| Compound | Case | Functional | Remark | Result |
|---|---|---|---|---|
| F-terminated Si(111) (one F per surface Si atom) | etch step (*Si)SiF3 + H2O(g) → *SiH + SiF3(OH)(g) (H2O breaking the last Si-Si back bond; once the site has reacted with 2 F2), 1.15 nm² cell | rev-vdW-DF2//r²SCAN+rVV10 | not checked against measurements; an adsorbed atom starts beneath the surface | initial-state adsorption energy E_ad (negative for binding) -0.37 eV |
| silanol-terminated SiO2(101) in the α-cristobalite structure, α_OH = 4.9 OH/nm² (single silanols only) | reaction O-SiPh(OMe)2* + H2O → O-Si(OH)(OMe)2* + C6H6 (co-reactant's ligand exchange; following O-H* + SiPh(OMe)3 → O-SiPh(OMe)2* + MeOH; the grafted Si is bonded to one O of the surface), 1.63 nm² cell | r²SCAN+rVV10 | not checked against measurements | pre-reaction adsorption energy, negative when bound -0.77 eV; overall reaction energy, from separated reactants to separated products -0.87 eV; reaction energy at the most stable site found, from separated reactants to separated products -1.10 eV; pre-desorption reaction energy, from separated reactants to adsorbed products -1.24 eV; energy needed to release the adsorbed product into the gas phase 0.37 eV |
| amorphous HfO2 film surface carrying 6.7 fluorine atoms per nm² | ligand transfer F* + Al(C2H5)3 → C2H5* + AlF(C2H5)2, which hands C2H5 to a top Hf atom (originally bonded to 5 F and 1 O), 1.19 nm² cell | HSE06-D3(BJ)//r²SCAN+rVV10 | not checked against measurements; one patch of a glass that a learned potential made; the surface is metastable, as it has a lower form | binding energy of the reactant on the surface before reaction (negative if bound) -1.72 eV; net reaction energy including product desorption, relative to the separated reactants 0.11 eV; energy of the adsorbed product state with respect to the separated reactants -1.84 eV; energy of the desorbed gaseous product relative to its adsorbed state 1.95 eV |
| amorphous AlF3 | ligand transfer F* + SiCl2(CH3)2 → Cl* + SiFCl(CH3)2, which hands Cl to a top Al atom (originally bonded to 5 F), 1.39 nm² cell | RPBE//r²SCAN+rVV10 | not checked against measurements; one site of one small amorphous model | binding energy of the reactant on the surface before reaction (negative if bound) -0.20 eV; net reaction energy including product desorption, relative to the separated reactants -0.08 eV; energy of the adsorbed product state with respect to the separated reactants 0.36 eV; energy of the desorbed gaseous product relative to its adsorbed state -0.44 eV |
| H-covered Si(001)-2×1 | reaction GaCl3(g) + H* → GaCl2* + HCl(g) (exchange with a surface group; the two bonds swap partners) at a surface Ge atom next to Si, 2.36 nm² cell | HSE06-D3(BJ)//r²SCAN+rVV10 | not checked against measurements | pre-reaction adsorption energy, negative when bound -0.84 eV; overall reaction energy, from separated reactants to separated products -0.16 eV; pre-desorption reaction energy, from separated reactants to adsorbed products -0.56 eV; energy needed to release the adsorbed product into the gas phase 0.39 eV |
| H-covered Ge(110) | reaction Ge2H6(g) + H* → GeH3* + GeH4(g) (exchange with a surface group; the molecule's Ge atom gives one of its own H atoms to the leaving group, and takes the surface's) at a surface Ge atom, 1.36 nm² cell | r²SCAN+rVV10 | not checked against measurements | pre-reaction adsorption energy, negative when bound -0.24 eV; overall reaction energy, from separated reactants to separated products -0.22 eV; pre-desorption reaction energy, from separated reactants to adsorbed products -0.36 eV; energy needed to release the adsorbed product into the gas phase 0.14 eV |
| β-Si3N4(0001) with 6.0 NH2 and 6.0 NH per nm² | reaction Hf-N-H* + WF6 → Hf-N-WF5* + HF (next cycle's ligand exchange; following N-H* + HfCl4 → N-HfCl3* + HCl and then N-HfCl3* + NH3 → N-HfCl2(NH2)* + HCl and then N-HfCl2(NH2)* + NH3 → N-HfCl(NH2)2* + HCl and then N-HfCl(NH2)2* + NH3 → N-Hf(NH2)3* + HCl; the grafted Hf is bonded to one N and two NH2 of the surface), 1.50 nm² cell | RPBE//r²SCAN+rVV10 | not checked against measurements | pre-reaction adsorption energy, negative when bound -0.04 eV |
| hydroxylated monoclinic-phase ZrO2 (001), bridging OH site density 7.5 per nm² | reaction O-H* + Hf(NMe2)4 → O-Hf(NMe2)3* + HNMe2 (first ligand exchange), 1.07 nm² cell | r²SCAN+rVV10 | not checked against measurements; crowded by its periodic images | pre-reaction adsorption energy, negative when bound -2.23 eV |
| amorphous InGaZnO4 with 6.9×10¹⁴ OH/cm² | reaction O-Sn(iPr)(NMe2)2* + H2O → O-Sn(iPr)(NMe2)(OH)* + HNMe2 (co-reactant's ligand exchange; following O-H* + Sn(iPr)(NMe2)3 → O-Sn(iPr)(NMe2)2* + HNMe2; the grafted Sn is bonded to two O of the surface), 1.16 nm² cell | HSE06-D3(BJ)//r²SCAN+rVV10 | not checked against measurements; one patch of a glass that a learned potential made | pre-reaction adsorption energy, negative when bound -0.86 eV; overall reaction energy, from separated reactants to separated products -0.21 eV; reaction energy at the most stable site found, from separated reactants to separated products -0.35 eV; pre-desorption reaction energy, from separated reactants to adsorbed products -0.50 eV; energy needed to release the adsorbed product into the gas phase 0.30 eV |
| clean Ge0.875Sn0.125(001)-(2×1) strained to Ge (−1.9%) | reaction GeH4(g) → GeH3* + H* (dissociative adsorption) at the two atoms of one dimer (bare Ge and bare Ge), 2.56 nm² cell | rev-vdW-DF2//r²SCAN+rVV10 | not checked against measurements; one random arrangement of the alloy | pre-reaction adsorption energy, negative when bound -0.30 eV; energy change on going from the separated reactants to the product -1.27 eV |
| clean Ge(001)-2×1 | reaction Si2H6(g) → Si2H5* + H* (dissociative adsorption; Si2H5 goes to the Ge atom and H to the Ga atom) at the two atoms of one dimer (bare Ge and bare Ga), 2.56 nm² cell | rev-vdW-DF2//r²SCAN+rVV10 | not checked against measurements | pre-reaction adsorption energy, negative when bound -0.46 eV; energy change on going from the separated reactants to the product -0.91 eV |
| bare r-TiO2(110) (r = rutile) | etch step PF3(g) → F (on 1 Ti) + PF2 (on 1 O and 1 Ti) (PF3 breaking its P-F bond), 1.15 nm² cell | r²SCAN+rVV10 | not checked against measurements; sensitive to the slab's thickness | binding energy of the reactant on the surface before reaction (negative if bound) -0.66 eV; energy change from the separated reactants to the product -1.72 eV |
| H-covered 4H-SiC(0001) with bilayer steps, apart from the reacting sites | reaction Al(CH3)3(g) → Al(CH3)2* + CH3* (dissociative adsorption; Al(CH3)2 goes to the C atom and CH3 to the Si atom) at an atom of a step's edge and the lower terrace's nearest (bare C and bare Si), 2.62 nm² cell | r²SCAN+rVV10 | not checked against measurements | pre-reaction adsorption energy, negative when bound -0.45 eV; energy change on going from the separated reactants to the product -3.72 eV |
| clean GaAs(001)-β2(2×4) | reaction Al(CH3)3(g) → Al(CH3)2* + CH3* (dissociative adsorption) at the two atoms of one dimer (bare As and bare As), the dimer is a top one, 2.55 nm² cell | r²SCAN+rVV10 | not checked against measurements | pre-reaction adsorption energy, negative when bound -1.19 eV; energy change on going from the separated reactants to the product -1.31 eV |
| hydroxylated hexagonal La2O3(0001), with 10.0 OH per nm² | reaction O-H* + HfCl4 → O-HfCl3* + HCl (first ligand exchange), 1.20 nm² cell | HSE06-D3(BJ)//r²SCAN+rVV10 | not checked against measurements; other bonds change too | pre-reaction adsorption energy, negative when bound -4.27 eV; overall reaction energy, from separated reactants to separated products -2.46 eV; pre-desorption reaction energy, from separated reactants to adsorbed products -3.25 eV; energy needed to release the adsorbed product into the gas phase 0.79 eV |
| slab of GaN(0001) passivated with NH2 on ¾ of its uppermost Ga atoms and NH3 on the remaining ¼ | etch step *Ga + *NH2 + HF(g) → *Ga-F + NH3(g) (HF turning NH2 into NH3), 1.05 nm² cell | rev-vdW-DF2//r²SCAN+rVV10 | not checked against measurements; the polar slab has an unscreened field | binding energy of the reactant on the surface before reaction (negative if bound) -0.45 eV; net reaction energy including product desorption, relative to the separated reactants -1.25 eV; reaction energy from the separated reactants to the separated products, at the best site found -1.25 eV; energy of the adsorbed product state with respect to the separated reactants 0.06 eV |
| clean InP(110) | reaction MoO2Cl2 → MoO2Cl* + Cl* (dissociative adsorption), 1.47 nm² cell | HSE06-D3(BJ)//r²SCAN+rVV10 | not checked against measurements | pre-reaction adsorption energy, negative when bound -1.76 eV; energy change on going from the separated reactants to the product -2.17 eV |
| clean MgO(100) surface | etch step Cl2(g) → Cl (on 1 Mg) + Cl (on 1 O) (Cl2 breaking its Cl-Cl bond), 1.41 nm² cell | RPBE//r²SCAN+rVV10 | not checked against measurements | initial-state adsorption energy E_ad (negative for binding) -0.29 eV; E_rxn (product minus isolated reactants) 0.57 eV |